First-principles data

| Formula | System | Theory | Remark | Result |
|---|---|---|---|---|
| parallel bilayer of HfS2 in AbC CaB stacking | sites lettered from the bottom, anions in capitals | HSE06-D3(BJ) on r2SCAN+rVV10 geometries | not checked against measurements; sensitive to the layer spacing, which this method didn't relax | energy relative to AbC AbC stacking 112.27 meV per unit cell |
| parallel bilayer of ZrSe2 midway between AbC AbC and AbC BcA stacking | sites lettered from the bottom, anions in capitals | DFT (LDA) | not checked against measurements; rough, as the gap is nearly or fully closed | energy relative to AbC AbC stacking 45.01 meV per unit cell; interlayer spacing between the facing atomic planes 3.005 Å |